Calculated properties

According to PBEsol on r2SCAN+rVV10 geometries, a shorted FeCAP made of (001)-oriented Pca21 Hf0.5Zr0.5O2 and Mo(110) electrodes (film thickness 8 cation layers, ordered cations, bcc Mo constrained to the film's in-plane lattice, abrupt junctions, one domain, P vs. cubic fluorite, top interface fully Y-substituted in its last cation plane and deficient by 1/2 O per cation of that plane, P toward the bottom electrode) (remark: not checked against measurements) has an electron barrier shift ΔΦe at the upper interface (nonstoichiometric minus stoichiometric) of 1.31 eV.
At the RPBE on r2SCAN+rVV10 geometries level, a shorted FeCAP made of (001)-oriented Pca21 Hf0.5Zr0.5O2 and W(110) electrodes (8 cation planes thick, ordered alloy, bcc W strained to fit the film, abrupt single-domain model, polarization counted from cubic fluorite, with Ta in place of all the outermost cations and 1/2 O added for each outermost cation at its top interface, polarized away from the top interface) (remark: not checked against measurements) shows an electron barrier shift ΔΦe at the upper interface (nonstoichiometric minus stoichiometric) of 0.29 eV.
According to RPBE on r2SCAN+rVV10 geometries, a hexagonal wurtzite Al0.67Sc0.33N(0001) slab between the Ti-terminated (111) surfaces of two TiN electrodes shorted together (8 cation planes thick, ordered alloy with zigzag chains of the rarer cation, rock-salt TiN strained to fit the film, abrupt single-domain model, with 2/3 N added for each outermost cation at its top interface, polarized toward the top interface) (remark: not checked against measurements; the electrode is strained by up to 5.6%) has an electron barrier shift ΔΦe at the upper interface (nonstoichiometric minus stoichiometric) of -0.05 eV.
According to LDA on r2SCAN+rVV10 geometries, a shorted FeCAP made of (111)-oriented Pca21 Hf0.5Zr0.5O2 and Ru(0001) electrodes (6-cation-layer ordered-alloy film, hcp Ru coherently strained to it, single domain, abrupt interfaces, cubic fluorite as the polarization reference, 1/2 H added at the top contact per cation of the outermost layer, polarized downward) (remark: not checked against measurements) has an electron barrier shift ΔΦe at the upper interface (nonstoichiometric minus stoichiometric) of 0.03 eV.
According to RPBE on r2SCAN+rVV10 geometries, a short-circuited thin-film capacitor of (001)-oriented P4mm BaTiO3 contacted by the RuO2 planes of two SrRuO3(001) electrodes (17 cation planes thick, ending in BaO, cubic perovskite SrRuO3 strained to fit the film, abrupt single-domain model, with Pb in place of all the outermost cations at its top interface, polarized away from the top interface) (remark: not checked against measurements; a band edge is near the Fermi level in r2SCAN+rVV10, so carriers may spill into the film; sensitive to spin in the reference capacitor) has an electron barrier shift ΔΦe at the upper interface (nonstoichiometric minus stoichiometric) of -0.12 eV.
At the r2SCAN+rVV10 level, the short-circuited Pt/PbTiO3/Pt heterostructure (tetragonal P4mm film, all layers (001)-oriented) (17 cation planes thick, ending in PbO, fcc Pt strained to fit the film, abrupt single-domain model, with Sr in place of all the outermost cations at its top interface, polarized toward the top interface) (remark: not checked against measurements; carriers spilled into the film in r2SCAN+rVV10, so barriers and fields reflect a pinned band edge, not the interface) shows an electron barrier shift ΔΦe at the upper interface (nonstoichiometric minus stoichiometric) of -1.21 eV.
According to PBEsol on r2SCAN+rVV10 geometries, a shorted capacitor of tetragonal (P4mm) PbTiO3 (001) between SrO-ended SrRuO3(001) electrodes (17 cation planes thick, ending in TiO2, cubic perovskite SrRuO3 strained to fit the film, abrupt single-domain model, with Hf in place of all the outermost cations at its top interface, polarized toward the top interface) (remark: not checked against measurements; sensitive to spin; a band edge is near the Fermi level in r2SCAN+rVV10, so carriers may spill into the film; sensitive to spin in the reference capacitor; carriers spilled into the film in r2SCAN+rVV10, so barriers and fields reflect a pinned band edge, not the interface in the reference capacitor) has an electron barrier shift ΔΦe at the upper interface (nonstoichiometric minus stoichiometric) of 0.07 eV.